Calculated properties

According to MVS, Ti₄Mo₃ (space group Cm) has a calculated band gap of 0.00 eV. At the PBE0 level, Ba4SnBr10 (space group I4/m) shows a calculated smallest direct gap of 5.193 eV.